Calculations on a pair of substitutional titanium (replacing aluminum) and interstitial boron atoms in Al in No. 225 (108-site supercell, 2.18 Å apart, sharing 4 host neighbours, B beside 5 Al) with PBEsol on rescaled r2SCAN geometries (remark: not checked against measurements; the interaction reaches far, so further shells and periodic images may matter) yield a pair binding energy (positive when binding is favorable) of 0.297 eV.